the reaction CCHCH(O)CCC* → CCCCHO* + CHC* on Ru(10-11) | RPBE//rev-vdW-DF2 | energy barrier for the surface reaction from the adsorbed initial state 0.71 eV
ordered Hf0.5Zr0.5O2 (space group Pc, #7), N–Si defect pair (N(O)–Si(Hf)), alloy with ordered site occupancies, energetically preferred defect structure taken separately for each charge | DD-r2SCAN (remark: its two charges lie on unlike sites or axes; not checked against measurements) | (3+/2+) defect level above the top of the valence band 2.35 eV | pressure coefficient of the (+3/+2) transition level relative to the valence band maximum 27 meV/GPa | pressure derivative of the (+3/+2) level depth below the conduction-band minimum -13 meV/GPa
amorphous InGaZnO_x (In/Ga/Zn molar ratio 2/1/1), O atom (bonded to 3 In; 3.69 Å from the defect) at interstitial H (charge -1; as H on metal; nearest metals Ga at 1.9 Å, In at 2.0 Å, Zn at 2.5 Å, In at 3.0 Å and In at 3.1 Å) | HSE06 on r2SCAN geometries (remark: such values missed their lab check; a learned potential made the glass; usually not the lowest form at this charge) | C_Q(¹⁷O) 4.89 MHz
clean Mo(110), N atom (bonded to 2 C, and to Mo of the surface) of intact adsorbed pyridine, adsorbate coverage of 0.89 per nm² | r2SCAN on r2SCAN+rVV10 geometries | ground-state Bader charge of N -1.25 e | atoms-in-molecules (AIM) charge on N with the core vacancy present and its charge counted -1.22 e | adsorbate Bader electron gain in the core-hole state (overstates charge transfer) 0.85
the gas-phase dissociative ionization e⁻ + SiH2F → SiH2⁺ + F + 2 e⁻ | B2GP-PLYP-D3(BJ)//ωB97X-D3(BJ) (remark: not checked against measurements) | thermochemical threshold Eth(0 K) 14.34 eV
Si–N bond cleavage in the silicon oxynitride cluster model Si(OSiH3)2(OH)-NHSiH3 by F⁻ in aqueous solution, explicit solvation by 3 further H2O, 1 mol dm⁻³ etchant, by an associative mechanism | r2SCAN-D4/SMD//B3LYP-D4 (remark: this method missed its lab check; in ωB97M-V/SMD it lies below a neighboring minimum, so is no barrier from that side) | ΔG(TS4) vs. separated reactants (Si–N cleavage, 25 °C) 31.2 kJ mol⁻¹
InGaZnO4 (amorphous), Ga atom (bonded to 4 O; 2.48 Å from the defect) at interstitial H (charge -1; as a hydroxyl; nearest metals Ga at 2.5 Å, Ga at 2.7 Å, In at 2.7 Å, Zn at 2.7 Å and Ga at 2.8 Å) | DFT-r2SCAN (remark: not checked against measurements; a learned potential made the glass; it may ionize in a larger cell; metals trap two of the electrons, and in HSE06 such forms are almost never as stable as charge +1; includes a lasting rearrangement of the glass; without the cell's charged background, about 0.2 eV higher per unit of positive charge; with the core hole its sign may differ) | initial-state Ga 1s binding energy relative to the average for gallium in the defect-free film 0.37 eV | initial-state contribution to the Ga 1s binding energy shift, referenced to the same atom with no defect present 0.29 eV
Si3N4 (trisilicon tetranitride), N primary knock-on atom (PKA), β-phase Si3N4, 20.6 eV primary knock-on atom from a site off the C3 axes, 3-fold coordinated by Si, 182-atom simulation cell at 0 K, launched roughly 3° off [0001], 34° from head-on with a bonded neighbour, aimed to miss the N atom 2.9 Å ahead by 0.1 Å, one run | r2SCAN molecular dynamics | kinetic energy of the primary knock-on atom at 26.78 fs 0.17 eV | kinetic energy of the primary knock-on atom at 40.1 fs 0.74 eV | kinetic energy of the primary knock-on atom at 57.73 fs 1.02 eV | kinetic energy of the primary knock-on atom at 88.48 fs 0.28 eV | kinetic energy of the primary knock-on atom at 130.59 fs 0.59 eV | kinetic energy of the primary knock-on atom at 196.66 fs 0.08 eV
gas-phase dissociative electron attachment e⁻ + PO(OMe) → PO⁻ + OCH3 | PBE0-D3(BJ)//ωB97X-D3(BJ) (remark: not checked against measurements) | thermochemical threshold Eth(0 K) 2.90 eV
ZnS (zinc(II) sulfide) (space group F-43m, #216), (111) CTB, rotation twin, p = 2×10²⁰ cm⁻³ | DFT-r2SCAN (remark: not checked against measurements) | fault energy per unit area 6.0 mJ/m²
α-TeO2 (space group P41212), H on O's site | r2SCAN with HSE06 band edges (remark: such peaks were too low in GaN; this method missed its lab check on levels) | PL peak position for radiative hole capture by the -1 charge state 1.64 eV
amorphous SiO2 with 4.1 Si-CH3 per nm², etch step (*O)3Si(CH3) + HF(g) + NH3(g) → (*O)2SiF(CH3) + *OH + NH3(g) (HF breaking the Si-O back bond, with NH3 as the proton's relay), at the Si that starts bonded to O at 1.61, O at 1.64, O at 1.66 and C at 1.84 Å, whose 1.66 Å bond breaks, 1.45 nm² cell | HSE06-D3(BJ)//r2SCAN+rVV10 with a CCSD(T) cluster correction (remark: not checked against measurements; may include the release of crowding strain; one patch of a glass that a learned potential made; one site of one small amorphous model) | reaction energy from separated reactants to separated products -1.54 eV | energy of the adsorbed products relative to the separated reactants -2.22 eV